First-principles data

Calculations on C17H10FN3O2 (space group P-1) with r²SCAN+rVV10 yield an electron mass (along a) of 3.2 m_e and an electron mass (at 6° from b) of 42 m_e.

With r2SCAN meta-GGA, we obtain for BaSrYNbO6 (space group P222) an electron mass (along b) of 0.62 m_e, an electron mass (along a) of 0.63 m_e and an electron mass (along c) of 4.5 m_e.

With r2SCAN meta-GGA, we obtain for Na5CuO2Te (space group P4/mmm) an electron mass (in the ab plane) of 1.2 m_e and an electron mass (along c) of 0.78 m_e.

With r²SCAN+rVV10, we obtain for K2PdAt4 (space group P4/mmm) an electron mass (in the ab plane) of 0.32 m_e and an electron mass (along c) of 3.4 m_e.

With r²SCAN+rVV10, we obtain for W2MoTe2Se4 (space group P3m1) an electron mass (in the ab plane) of 0.50 m_e.

Calculations on thallium pentaphosphide (space group Pmc21) with r2SCAN meta-GGA yield an electron mass (along c) of 0.61 m_e, an electron mass (along b) of 1.2 m_e and an electron mass (along a) of 1.3 m_e.

With r²SCAN+rVV10, we obtain for CaH3SBr3 (space group Cm) an electron mass (along b) of 0.56 m_e, an electron mass (along a) of 1.7 m_e and an electron mass (along c) of 11 m_e.

Calculations on Mg3Sc2UN6 (space group C2/m) with r2SCAN meta-GGA yield an electron mass (along b) of 3.7 m_e, an electron mass (at 2° from c) of 4.8 m_e and an electron mass (at 2° from the normal to the bc plane) of 6.3 m_e.

Calculations on CsTl2GaF6 (space group R-3m) with r2SCAN meta-GGA yield an electron mass (in the ab plane) of 0.61 m_e and an electron mass (along c) of 0.66 m_e.

Calculations on LiIrTl2H6 (space group P-3m1) with r2SCAN meta-GGA yield an electron mass (in the ab plane) of 0.50 m_e and an electron mass (along c) of 1.9 m_e.

With r²SCAN+rVV10, we obtain for PtO2 (space group R-3m) an electron mass (in the ab plane) of 0.88 m_e and an electron mass (along c) of 1.3 m_e.

With r²SCAN+rVV10, we obtain for Na2NpCl6 (space group P42/mnm) an electron mass (in the ab plane) of 23 m_e.

Calculations on K2Ca3Si3O10 (space group C2/c) with r2SCAN meta-GGA yield an electron mass (at 3° from a) of 0.45 m_e, an electron mass (along b) of 0.47 m_e and an electron mass (at 3° from the normal to the ab plane) of 0.49 m_e.

Calculations on Cs6H3ClF2 (space group C2/m) with r²SCAN+rVV10 yield an electron mass (along b) of 0.47 m_e, an electron mass (at 15° from [101]) of 0.59 m_e and an electron mass (at 26° from [10−1]) of 1.2 m_e.

With r2SCAN meta-GGA, we obtain for AgMg2NpO6 (space group R3) an electron mass (in the ab plane) of 27 m_e.

With r2SCAN meta-GGA, we obtain for β-tellurium trioxide an electron mass (in the ab plane) of 0.63 m_e and an electron mass (along c) of 0.45 m_e.

With r²SCAN+rVV10, we obtain for RbNa2MnS4 (space group I-42m) an electron mass (in the ab plane) of 2.2 m_e and an electron mass (along c) of 4.6 m_e.

Calculations on Cs2ThPu3O12 (space group C2/m) with r2SCAN meta-GGA yield an electron mass (along b) of 2.5 m_e, an electron mass (at 3° from the normal to the ab plane) of 4.6 m_e and an electron mass (at 3° from a) of 33 m_e.

Calculations on Tl2RhF5 (space group C2/c) with r2SCAN meta-GGA yield an electron mass (along c) of 0.77 m_e.

With r²SCAN+rVV10, we obtain for C2H8N8O6 (space group P-1) an electron mass (along b) of 7.9 m_e.

With r²SCAN+U, we obtain for CuNi(SO4)2 (space group P21/c) an electron mass (along c) of 5.5 m_e and an electron mass (along b) of 12 m_e.

Calculations on CaTiGeO5 (space group C2/c) with r2SCAN meta-GGA yield an electron mass (at 3° from c) of 0.74 m_e, an electron mass (along b) of 2.0 m_e and an electron mass (at 3° from the normal to the bc plane) of 2.1 m_e.

Calculations on Y3PO3 (space group C2/m) with r2SCAN meta-GGA yield an electron mass (normal to the ab plane) of 1.0 m_e, an electron mass (along b) of 2.6 m_e and an electron mass (along a) of 4.8 m_e.

With r²SCAN+rVV10, we obtain for CaSO4·2H2O (space group C2/c) an electron mass (at 13° from the normal to the bc plane) of 0.53 m_e, an electron mass (along b) of 0.56 m_e and an electron mass (at 13° from c) of 0.58 m_e.